First-principles data

| crystal | system | method | remark | defect formation energy at the valence band maximum (q = 0) [eV] | defect formation energy at the valence band maximum (q = -1) [eV] | defect formation energy at the valence band maximum (q = -2) [eV] | defect formation enthalpy with the Fermi energy at midgap [eV] |
|---|---|---|---|---|---|---|---|
| zircon (ZrSiO4) | Pb_Si, growth conditions chosen to minimise the dopant's formation energy, chemical potentials of -1.45 eV (Pb) and -7.11 eV (Si) referenced to the elements | r²SCAN with HSE06 band edges | not converged with the cell's size; not checked against measurements | 3.80 | 7.77 | 11.77 | 3.80 |